Within HSE06, a (010) slab of C₇H₇KO₆S [P1̄] (H-terminated, with O beneath, from the bulk band edges) is found to have an EA of 2.78 eV. Within r2SCAN, a (111) slab of ullmannite-type IrSbS (terminated by 3 S, with Sb beneath, from the bulk band edges) is found to have an EA of 4.49 eV.